| Formula | Symmetry | Case | Theory | Remark | Result |
|---|---|---|---|---|---|
| monoclinic InGaZnO<sub>4</sub> (IGZO) | P2/m | complex formed by a missing indium atom and a missing oxygen atom (v<sub>In</sub>–v<sub>O</sub>), with its cations ordered, in its lowest form at each charge | HSEsol | the supercell may bias an open shell's anisotropy; not checked against measurements | lowest principal value of the force dipole tensor at defect charge q = 0 (positive when it dilates the crystal) -1.9 eV; P<sub>2</sub> (q = 0), elastic dipole tensor eigenvalue with P<sub>1</sub> ≤ P<sub>2</sub> ≤ P<sub>3</sub> (positive for expansion) 4.1 eV; highest principal component of the elastic dipole tensor, P<sub>max</sub> (charge state 0, positive for expansion of the host) 7.8 eV |
| Au | Fm-3m | Pt on Au's site next to a vacancy of Au, in the lowest form on its migration path | RPBE | a rival form or path lies close; the same calculation in PBEsol missed its lab check | algebraically smallest eigenvalue of P<sub>ij</sub>, the elastic dipole tensor (positive if the crystal expands) -8.5 eV; median of the three elastic dipole tensor eigenvalues (positive when the crystal tends to expand) -8.2 eV; largest principal value of the elastic dipole tensor (positive for lattice expansion) -8.2 eV |
| zinc-blende GaAs | F-43m | B on Ga's site next to O on As's site, in its lowest form at each charge | DD-r2SCAN | - | minimum eigenvalue of the elastic dipole tensor P(q = -1), electron chemical potential at the VBM (positive for a defect that expands the host) -23.2 eV; P<sub>2</sub> (principal elastic dipole components ordered P<sub>1</sub> ≤ P<sub>2</sub> ≤ P<sub>3</sub>, positive = expansive), q = -1, E<sub>F</sub> = E<sub>VBM</sub> -11.6 eV; largest elastic dipole eigenvalue at charge -1, Fermi energy at the valence-band maximum (positive if the lattice expands) -1.6 eV |
| rutile GeO2 | P42/mnm | As on Ge's site next to F on O's site, in its lowest form at each charge | DFT (r2SCAN) | the pair may not be bound; not checked against measurements | minimum eigenvalue of the elastic dipole tensor P(q = +2), electron chemical potential at the VBM (positive for a defect that expands the host) 1.2 eV; P<sub>2</sub> (principal elastic dipole components ordered P<sub>1</sub> ≤ P<sub>2</sub> ≤ P<sub>3</sub>, positive = expansive), q = +2, E<sub>F</sub> = E<sub>VBM</sub> 1.4 eV; largest elastic dipole eigenvalue at charge +2, Fermi energy at the valence-band maximum (positive if the lattice expands) 8.2 eV |
| monoclinic zirconia | P2<sub>1</sub>/c | complex formed by a missing oxygen atom and hydrogen at an interstitial site (v<sub>O</sub>–H<sub>i</sub>), in its lowest form at each charge | DD-r2SCAN | the supercell may bias an open shell's anisotropy; not checked against measurements | minimum eigenvalue of the elastic dipole tensor P(q = -2), electron chemical potential at the VBM (positive for a defect that expands the host) -3.4 eV; P<sub>2</sub> (principal elastic dipole components ordered P<sub>1</sub> ≤ P<sub>2</sub> ≤ P<sub>3</sub>, positive = expansive), q = -2, E<sub>F</sub> = E<sub>VBM</sub> 2.6 eV; largest elastic dipole eigenvalue at charge -2, Fermi energy at the valence-band maximum (positive if the lattice expands) 12.7 eV |
| rhombohedral LaAlO3 | R-3c | Mg on Al's site, in its lowest form at each charge | hybrid DFT (HSE06) | rough, as the host's stress is far from linear; the supercell may bias an open shell's anisotropy; not checked against measurements | lowest principal value of the force dipole tensor at defect charge q = 0 (positive when it dilates the crystal) 3.2 eV; P<sub>2</sub> (q = 0), elastic dipole tensor eigenvalue with P<sub>1</sub> ≤ P<sub>2</sub> ≤ P<sub>3</sub> (positive for expansion) 12.0 eV; highest principal component of the elastic dipole tensor, P<sub>max</sub> (charge state 0, positive for expansion of the host) 13.8 eV |
| tetragonal HfSiO<sub>4</sub> (hafnium silicate) | I4<sub>1</sub>/amd | complex formed by a fluorine-for-oxygen substitution and a missing oxygen atom (F<sub>O</sub>–v<sub>O</sub>), in its lowest form at each charge | hybrid DFT (HSE06) | not checked against measurements | minimum eigenvalue of the elastic dipole tensor P(q = +3), electron chemical potential at the VBM (positive for a defect that expands the host) 2.2 eV; P<sub>2</sub> (principal elastic dipole components ordered P<sub>1</sub> ≤ P<sub>2</sub> ≤ P<sub>3</sub>, positive = expansive), q = +3, E<sub>F</sub> = E<sub>VBM</sub> 4.7 eV; largest elastic dipole eigenvalue at charge +3, Fermi energy at the valence-band maximum (positive if the lattice expands) 16.1 eV |
| monoclinic gallium oxide | - | copper at an interstitial site (Cu<sub>i</sub>), in the lowest form on its migration path | DFT-PBEsol | a rival form or path lies close; the supercell may bias an open shell's anisotropy; not checked against measurements | minimum eigenvalue of the elastic dipole tensor P(q = +2), electron chemical potential at the VBM (positive for a defect that expands the host) 6.2 eV; P<sub>2</sub> (principal elastic dipole components ordered P<sub>1</sub> ≤ P<sub>2</sub> ≤ P<sub>3</sub>, positive = expansive), q = +2, E<sub>F</sub> = E<sub>VBM</sub> 13.0 eV; largest elastic dipole eigenvalue at charge +2, Fermi energy at the valence-band maximum (positive if the lattice expands) 20.6 eV |
| quartz (silica) | P3<sub>2</sub>21 | complex formed by an arsenic-for-silicon substitution and a boron-for-silicon substitution (As<sub>Si</sub>–B<sub>Si</sub>), in its lowest form at each charge | DFT (r2SCAN) | not checked against measurements | lowest principal value of the force dipole tensor at defect charge q = 0 (positive when it dilates the crystal) -5.0 eV; P<sub>2</sub> (q = 0), elastic dipole tensor eigenvalue with P<sub>1</sub> ≤ P<sub>2</sub> ≤ P<sub>3</sub> (positive for expansion) -3.3 eV; highest principal component of the elastic dipole tensor, P<sub>max</sub> (charge state 0, positive for expansion of the host) 0.5 eV |
| wurtzite aluminum nitride | - | complex formed by a germanium-for-aluminum substitution and a silicon-for-aluminum substitution (Ge<sub>Al</sub>–Si<sub>Al</sub>), in its lowest form at each charge | hybrid DFT (HSE06) | not checked against measurements | lowest principal value of the force dipole tensor at defect charge q = 0 (positive when it dilates the crystal) 0.6 eV; P<sub>2</sub> (q = 0), elastic dipole tensor eigenvalue with P<sub>1</sub> ≤ P<sub>2</sub> ≤ P<sub>3</sub> (positive for expansion) 1.3 eV; highest principal component of the elastic dipole tensor, P<sub>max</sub> (charge state 0, positive for expansion of the host) 15.8 eV |
| diamond cubic silicon | Fd-3m | ruthenium at an interstitial site (Ru<sub>i</sub>), in its lowest form at each charge | hybrid DFT (HSE06) | the spin is unsure | minimum eigenvalue of the elastic dipole tensor P(q = +1), electron chemical potential at the VBM (positive for a defect that expands the host) 0.4 eV; P<sub>2</sub> (principal elastic dipole components ordered P<sub>1</sub> ≤ P<sub>2</sub> ≤ P<sub>3</sub>, positive = expansive), q = +1, E<sub>F</sub> = E<sub>VBM</sub> 0.4 eV; largest elastic dipole eigenvalue at charge +1, Fermi energy at the valence-band maximum (positive if the lattice expands) 3.9 eV |
| monoclinic hafnium oxide | P2<sub>1</sub>/c | complex formed by nitrogen at an interstitial site and nitrogen at an interstitial site (N<sub>i</sub>–N<sub>i</sub>), in its lowest form at each charge | DD-r2SCAN | not checked against measurements | minimum eigenvalue of the elastic dipole tensor P(q = +4), electron chemical potential at the VBM (positive for a defect that expands the host) 9.7 eV; P<sub>2</sub> (principal elastic dipole components ordered P<sub>1</sub> ≤ P<sub>2</sub> ≤ P<sub>3</sub>, positive = expansive), q = +4, E<sub>F</sub> = E<sub>VBM</sub> 14.0 eV; largest elastic dipole eigenvalue at charge +4, Fermi energy at the valence-band maximum (positive if the lattice expands) 25.6 eV |
| bixbyite In2O3 | Ia-3 | N on O's site next to a vacancy of O, in its lowest form at each charge | DFT (r2SCAN) | not checked against measurements | minimum eigenvalue of the elastic dipole tensor P(q = +1), electron chemical potential at the VBM (positive for a defect that expands the host) 2.7 eV; P<sub>2</sub> (principal elastic dipole components ordered P<sub>1</sub> ≤ P<sub>2</sub> ≤ P<sub>3</sub>, positive = expansive), q = +1, E<sub>F</sub> = E<sub>VBM</sub> 4.4 eV; largest elastic dipole eigenvalue at charge +1, Fermi energy at the valence-band maximum (positive if the lattice expands) 6.6 eV |
| 4H-silicon carbide | - | complex formed by a missing carbon atom and hydrogen at an interstitial site (v<sub>C</sub>–H<sub>i</sub>), in its lowest form at each charge | DFT (r2SCAN) | not checked against measurements | minimum eigenvalue of the elastic dipole tensor P(q = +3), electron chemical potential at the VBM (positive for a defect that expands the host) -1.3 eV; P<sub>2</sub> (principal elastic dipole components ordered P<sub>1</sub> ≤ P<sub>2</sub> ≤ P<sub>3</sub>, positive = expansive), q = +3, E<sub>F</sub> = E<sub>VBM</sub> 7.6 eV; largest elastic dipole eigenvalue at charge +3, Fermi energy at the valence-band maximum (positive if the lattice expands) 9.3 eV |
| CuAu-I ordered In<sub>0.5</sub>Ga<sub>0.5</sub>As | - | complex formed by a missing gallium atom and hydrogen at an interstitial site (v<sub>Ga</sub>–H<sub>i</sub>), an ordered alloy, in its lowest form at each charge | DFT (r2SCAN) | not checked against measurements | minimum eigenvalue of the elastic dipole tensor P(q = -2), electron chemical potential at the VBM (positive for a defect that expands the host) -3.8 eV; P<sub>2</sub> (principal elastic dipole components ordered P<sub>1</sub> ≤ P<sub>2</sub> ≤ P<sub>3</sub>, positive = expansive), q = -2, E<sub>F</sub> = E<sub>VBM</sub> -3.2 eV; largest elastic dipole eigenvalue at charge -2, Fermi energy at the valence-band maximum (positive if the lattice expands) -0.5 eV |
| cubic boron nitride | - | complex formed by a carbon-for-boron substitution and a missing boron atom (C<sub>B</sub>–v<sub>B</sub>), in its lowest form at each charge | DFT (r2SCAN) | not checked against measurements | minimum eigenvalue of the elastic dipole tensor P(q = -2), electron chemical potential at the VBM (positive for a defect that expands the host) 1.6 eV; P<sub>2</sub> (principal elastic dipole components ordered P<sub>1</sub> ≤ P<sub>2</sub> ≤ P<sub>3</sub>, positive = expansive), q = -2, E<sub>F</sub> = E<sub>VBM</sub> 3.2 eV; largest elastic dipole eigenvalue at charge -2, Fermi energy at the valence-band maximum (positive if the lattice expands) 5.4 eV |
| hcp ruthenium | P6<sub>3</sub>/mmc | substitutional platinum (Pt<sub>Ru</sub>) | DFT (r2SCAN) | the same calculation in PBEsol missed its lab check | algebraically smallest eigenvalue of P<sub>ij</sub>, the elastic dipole tensor (positive if the crystal expands) 3.0 eV; median of the three elastic dipole tensor eigenvalues (positive when the crystal tends to expand) 3.0 eV; largest principal value of the elastic dipole tensor (positive for lattice expansion) 4.0 eV |
| rock salt titanium nitride | Fm-3m | complex formed by a niobium-for-titanium substitution and a missing titanium atom (Nb<sub>Ti</sub>–v<sub>Ti</sub>), in the lowest form on its migration path | RPBE | not checked against measurements | algebraically smallest eigenvalue of P<sub>ij</sub>, the elastic dipole tensor (positive if the crystal expands) -1.8 eV; median of the three elastic dipole tensor eigenvalues (positive when the crystal tends to expand) -1.2 eV; largest principal value of the elastic dipole tensor (positive for lattice expansion) -0.6 eV |
| rutile tin dioxide | P4<sub>2</sub>/mnm | magnesium-for-tin substitution (Mg<sub>Sn</sub>), in its lowest form at each charge | HSEsol | the supercell may bias an open shell's anisotropy; not checked against measurements | minimum eigenvalue of the elastic dipole tensor P(q = -1), electron chemical potential at the VBM (positive for a defect that expands the host) -0.2 eV; P<sub>2</sub> (principal elastic dipole components ordered P<sub>1</sub> ≤ P<sub>2</sub> ≤ P<sub>3</sub>, positive = expansive), q = -1, E<sub>F</sub> = E<sub>VBM</sub> 0.9 eV; largest elastic dipole eigenvalue at charge -1, Fermi energy at the valence-band maximum (positive if the lattice expands) 4.7 eV |
| MnP-type nickel monosilicide | Pnma | sulfur-for-silicon substitution (S<sub>Si</sub>) | RPBE | not checked against measurements | algebraically smallest eigenvalue of P<sub>ij</sub>, the elastic dipole tensor (positive if the crystal expands) 1.6 eV; median of the three elastic dipole tensor eigenvalues (positive when the crystal tends to expand) 2.0 eV; largest principal value of the elastic dipole tensor (positive for lattice expansion) 2.8 eV |
| β-silicon nitride | - | complex formed by a sulfur-for-nitrogen substitution and a missing nitrogen atom (S<sub>N</sub>–v<sub>N</sub>), in the lowest form on its migration path | DFT-PBEsol | a rival form or path lies close; not checked against measurements | minimum eigenvalue of the elastic dipole tensor P(q = +2), electron chemical potential at the VBM (positive for a defect that expands the host) 10.7 eV; P<sub>2</sub> (principal elastic dipole components ordered P<sub>1</sub> ≤ P<sub>2</sub> ≤ P<sub>3</sub>, positive = expansive), q = +2, E<sub>F</sub> = E<sub>VBM</sub> 11.6 eV; largest elastic dipole eigenvalue at charge +2, Fermi energy at the valence-band maximum (positive if the lattice expands) 19.5 eV |
| HfZrO4 | Pc | F on O's site next to W on Hf's site, an ordered alloy, in its lowest form at each charge | DFT (r2SCAN) | the supercell may bias an open shell's anisotropy; not checked against measurements | minimum eigenvalue of the elastic dipole tensor P(q = -1), electron chemical potential at the VBM (positive for a defect that expands the host) 2.8 eV; P<sub>2</sub> (principal elastic dipole components ordered P<sub>1</sub> ≤ P<sub>2</sub> ≤ P<sub>3</sub>, positive = expansive), q = -1, E<sub>F</sub> = E<sub>VBM</sub> 7.1 eV; largest elastic dipole eigenvalue at charge -1, Fermi energy at the valence-band maximum (positive if the lattice expands) 10.9 eV |
| zinc blende Si<sub>0.5</sub>Ge<sub>0.5</sub> | - | complex formed by oxygen at an interstitial site and oxygen at an interstitial site (O<sub>i</sub>–O<sub>i</sub>), an ordered alloy, in its lowest form at each charge | hybrid DFT (HSE06) | not checked against measurements | lowest principal value of the force dipole tensor at defect charge q = 0 (positive when it dilates the crystal) 5.2 eV; P<sub>2</sub> (q = 0), elastic dipole tensor eigenvalue with P<sub>1</sub> ≤ P<sub>2</sub> ≤ P<sub>3</sub> (positive for expansion) 11.0 eV; highest principal component of the elastic dipole tensor, P<sub>max</sub> (charge state 0, positive for expansion of the host) 17.0 eV |
| B20 cobalt monosilicide | - | phosphorus-for-silicon substitution (P<sub>Si</sub>) | DFT-PBEsol | not checked against measurements | algebraically smallest eigenvalue of P<sub>ij</sub>, the elastic dipole tensor (positive if the crystal expands) -2.6 eV; median of the three elastic dipole tensor eigenvalues (positive when the crystal tends to expand) -0.5 eV; largest principal value of the elastic dipole tensor (positive for lattice expansion) -0.5 eV |
| α-alumina | - | complex formed by a beryllium-for-aluminum substitution and a missing aluminum atom (Be<sub>Al</sub>–v<sub>Al</sub>), in the lowest form on its migration path | DFT (r2SCAN) | the pair may not be bound; a rival form or path lies close; not checked against measurements | minimum eigenvalue of the elastic dipole tensor P(q = -4), electron chemical potential at the VBM (positive for a defect that expands the host) -3.6 eV; P<sub>2</sub> (principal elastic dipole components ordered P<sub>1</sub> ≤ P<sub>2</sub> ≤ P<sub>3</sub>, positive = expansive), q = -4, E<sub>F</sub> = E<sub>VBM</sub> 16.4 eV; largest elastic dipole eigenvalue at charge -4, Fermi energy at the valence-band maximum (positive if the lattice expands) 21.0 eV |
| wurtzite gallium nitride | P6<sub>3</sub>mc | arsenic-for-gallium substitution (As<sub>Ga</sub>), in its lowest form at each charge | DFT (r2SCAN) | not checked against measurements | minimum eigenvalue of the elastic dipole tensor P(q = +2), electron chemical potential at the VBM (positive for a defect that expands the host) -2.8 eV; P<sub>2</sub> (principal elastic dipole components ordered P<sub>1</sub> ≤ P<sub>2</sub> ≤ P<sub>3</sub>, positive = expansive), q = +2, E<sub>F</sub> = E<sub>VBM</sub> 3.3 eV; largest elastic dipole eigenvalue at charge +2, Fermi energy at the valence-band maximum (positive if the lattice expands) 3.3 eV |
| cubic diamond (carbon) | - | substitutional sulfur (S<sub>C</sub>), in its lowest form at each charge | hybrid DFT (HSE06) | - | lowest principal value of the force dipole tensor at defect charge q = 0 (positive when it dilates the crystal) -0.5 eV; P<sub>2</sub> (q = 0), elastic dipole tensor eigenvalue with P<sub>1</sub> ≤ P<sub>2</sub> ≤ P<sub>3</sub> (positive for expansion) 13.6 eV; highest principal component of the elastic dipole tensor, P<sub>max</sub> (charge state 0, positive for expansion of the host) 59.4 eV |
| C54 TiSi2 | Fddd | Re on Ti's site | DFT-PBEsol | not checked against measurements | algebraically smallest eigenvalue of P<sub>ij</sub>, the elastic dipole tensor (positive if the crystal expands) -5.2 eV; median of the three elastic dipole tensor eigenvalues (positive when the crystal tends to expand) -5.1 eV; largest principal value of the elastic dipole tensor (positive for lattice expansion) -4.4 eV |
| L12 scandium trialuminide | - | beryllium-for-aluminum substitution (Be<sub>Al</sub>) | RPBE | not checked against measurements | algebraically smallest eigenvalue of P<sub>ij</sub>, the elastic dipole tensor (positive if the crystal expands) -3.3 eV; median of the three elastic dipole tensor eigenvalues (positive when the crystal tends to expand) -3.3 eV; largest principal value of the elastic dipole tensor (positive for lattice expansion) -3.0 eV |